Calculated properties

| crystal | space group | system | method | remark | isotropic ⁶⁹Ga hyperfine coupling a [MHz] | axial ⁶⁹Ga hyperfine coupling b (A∥ = a + 2b) [MHz] |
|---|---|---|---|---|---|---|
| wurtzite GaN | P63mc | As on N's site, charge +1, spin 1/2, about C1 symmetry, nucleus: Ga with 3 N at 1.90 to 1.91 Å and 1 As at 2.36 Å, 2.36 Å from the atom with the most spin | PBEsol on HSE06 geometries | the isotropic part lacks core polarization | -34.3 | 24.0 |